Computed values

MoCoF7 (space group P2_1/m) was studied in r²SCAN+U+rVV10, where its formation energy equals -2.49 eV/atom.

CuCoIn2Se5 (space group P1) was studied in r²SCAN+rVV10, where its formation energy equals -0.46 eV/atom.

Tc2Ba3O7 (space group I4/mmm) was studied in DFT (r2SCAN), where its formation energy equals -2.51 eV/atom.

Al3LuO6 (space group Pca2_1) was studied in DFT (r2SCAN), where its formation energy equals -3.42 eV/atom.

Al2BaGe (space group P2_1/m) was studied in DFT (r2SCAN), where its formation energy equals -0.41 eV/atom.

Within r²SCAN+rVV10, Cd2AsSe4F (space group P21) is found to have a formation energy of -0.73 eV/atom.

Within r²SCAN+rVV10, H6B8O15 (space group Pc) is found to have a formation energy of -2.10 eV/atom.

CuPd2Ni (space group P4/mmm) was studied in DFT (PBEsol), where its formation energy equals -0.02 eV/atom.

Within r²SCAN+U, MnGeSiO6 (space group Pmn2_1) is found to have a formation energy of -2.22 eV/atom.

Within r²SCAN+U, Ti3VO8 (space group C222) is found to have a formation energy of -2.98 eV/atom.

Within DFT (r2SCAN), Sr2Mo3O5 (space group I4/mmm) is found to have a formation energy of -2.19 eV/atom.

BeB2O4 (space group R-3) was studied in DFT (PBEsol), where its formation energy equals -2.60 eV/atom.

V2Al2O7 (space group P-1) (without spin polarization) was studied in DFT (r2SCAN), where its formation energy equals -2.86 eV/atom.

AlRuMnV (space group F-43m) was studied in DFT (r2SCAN), where its formation energy equals -0.46 eV/atom.

Within DFT (r2SCAN), garnet-type Y2Sr3Ge3O12 is found to have a formation energy of -2.90 eV/atom.

Within r²SCAN+rVV10, RuO3 (space group P2_1/c) is found to have a formation energy of -0.82 eV/atom.

Within hybrid DFT (HSE06), MgOs2O6 (space group R3) is found to have a formation energy of -1.29 eV/atom.

Within DFT (r2SCAN), Cr4Si3 (space group C2/m) is found to have a formation energy of -0.19 eV/atom.

Within DFT (r2SCAN), MgBe6C2N2 (space group R-3m) is found to have a formation energy of -0.70 eV/atom.

Within DFT (r2SCAN), Ga2Fe (space group P4/mmm) is found to have a formation energy of -0.09 eV/atom.

WTi2O7 (space group C2/m) was studied in r²SCAN+rVV10, where its formation energy equals -2.87 eV/atom.

Within hybrid DFT (HSE06), K2Ru2O3(PO4)2 (space group R32) is found to have a formation energy of -1.73 eV/atom.

Cr2Bi3 (space group P21/c) was studied in r²SCAN+rVV10, where its formation energy equals 0.06 eV/atom.

Within r²SCAN+U, MgY2SiO6 (space group P2_1/c) is found to have a formation energy of -3.57 eV/atom.

SnAl2Mn (space group P4_2/mnm) (without spin polarization) was studied in DFT (r2SCAN), where its formation energy equals 0.07 eV/atom.

Within r²SCAN+U, SrCoO5As (space group C2/c) is found to have a formation energy of -2.00 eV/atom.

Al2MnBeO6 (space group I4_1/amd) was studied in hybrid DFT (HSE06), where its formation energy equals -2.55 eV/atom.

SnCuOF7 (space group P1) was studied in r²SCAN+rVV10, where its formation energy equals -2.00 eV/atom.

WCuF8 (space group P-1) was studied in r²SCAN+rVV10, where its formation energy equals -2.53 eV/atom.

Within DFT (r2SCAN), NbPdO4 (space group P2_1/c) is found to have a formation energy of -1.80 eV/atom.

KFe3O5 (space group R3) was studied in r²SCAN+U, where its formation energy equals -1.63 eV/atom.

Within DFT (r2SCAN), Mn8Nb3Zr (space group P3m1) (without spin polarization) is found to have a formation energy of 0.16 eV/atom.